Simulation summary

DFT-HSE06 predicts that a substitutional Ta impurity at the Hf site (Ta_{Hf}) in HfZrO4 (hafnium zirconate) in Pc, No. 7 (polar orthorhombic phase, Hf and Zr in alternate (001) planes, charge -2, spin 1/2, about C1 symmetry, nucleus: O with 2 Zr at 2.03 to 2.12 Å and 1 Ta at 2.06 Å, 2.06 Å from the atom with the most spin) (remark: this charge is never the stable one) has a principal ¹⁷O hyperfine value (smallest in size) of 2.90 MHz, a principal ¹⁷O hyperfine value (middle in size) of 3.99 MHz, a principal ¹⁷O hyperfine value (largest in size) of -11.8 MHz and a core-polarization part of the isotropic ¹⁷O hyperfine coupling of 2.69 MHz.
PBEsol on HSE06 geometries gives the Al-F pair (Al_{Zr}–F_{O}) in monoclinic zirconium(IV) oxide in P21/c, No. 14 (charge +1, spin 1/2, on the O site with 3 Zr at a mean 2.09 Å, about C1 symmetry, nucleus: Al with 5 O at 1.85 to 1.98 Å, part of the defect, 2.93 Å from the atom with the most spin) (remark: a lower, rearranged state exists) a quadrupole coupling eQVzz/h of ²⁷Al of 9.93 MHz and a net spin on the atom (in its Voronoi cell) of -0.003 electrons.
optB88-vdW//rev-vdW-DF2 predicts that the reaction Ta(N(CH3)2)5(NH3)* → Ta(HN(CH3)2)(N(CH3)2)4(NH2)* on N-terminated ε-TaN(10-11) (remark: this method puts whole depositions too far uphill) has a reaction energy (each species adsorbed separately) of -1.04 eV.
rev-vdW-DF2 gives SiHI2 adsorbed on Ni/Si-terminated NiSi(111) precovered with 1.9 (EtCp) per nm² (1.54 nm² cell) a shortest bond from adsorbate Si to surface Si of 2.37 Å, a longest I-Si bond length within the adsorbate of 2.52 Å and a Si-H bond length within the adsorbate of 1.50 Å.
DFT-r2SCAN predicts that vacancy-mediated Pd diffusion in ZrN (zirconium(III) nitride) in Fm-3m, No. 225 (substituting for N, as a complex with a vacant N site) has a Bader charge of Pd (at the transition state) of -1.36 e, a magnetic moment of Pd (at the transition state) of 0 μB, a relaxation volume (at the transition state) of 22.2 Å³, a shortest Pd-N distance (at the transition state) of 2.15 Å and a shortest Pd-Zr distance (at the transition state) of 2.48 Å.
r2SCAN+rVV10 gives the etch step *InF2 + F2(g) → *InF2-F + F (on 1 As and 1 In) (F2 splitting its F-F bond; once the site has reacted with 2 F2) on clean InAs(110) slab (A = 1.57 nm² per surface cell) a length of the new In-F bond in the product of 1.95 Å.
r2SCAN+rVV10 gives the removal of one surface atom as Nb(g) on initially bare NbN(100), after replacing 7.7 N per nm² by O (0.78 nm² cell) (remark: not checked against measurements; a rebuilt layer, which a real surface needn't reach; an upper bound) a removal energy (at the easiest site found, with any ligands taken from the surface) of 8.08 eV.
HSE06-D3(BJ)//r2SCAN+rVV10 gives the reaction SiCl3* → SiCl2* + Cl* (decomposition of an adsorbed fragment; the group's Cl moves to a surface Ge atom that is bonded to its site, and its Si atom bonds to a surface Ge atom that is bonded to its site) at neighbouring atoms of two dimers in one row (Ge-SiCl3 and Ge-Cl) on otherwise clean Ge(001)-(2×1) surface (lateral cell area of 2.56 nm²) (remark: not checked against measurements; a state with two lone dangling bonds may have a lower, spin-polarized form) a reaction energy of 0.42 eV.